DFT results

| Compound | Symmetry | Theory | Average volume per atom [Å^3/atom] |
|---|---|---|---|
| Pb2YInSe5 | Cmc2_1, #36 | PBEsol | 27 |
| Li2Al2SiGe3O12 | P1, #1 | PBE | 11 |
| Mg4S2SeTe | Cmmm, #65 | PBE | 21 |
| MnBO3 | C2/c, #15 | PBE+U | 10 |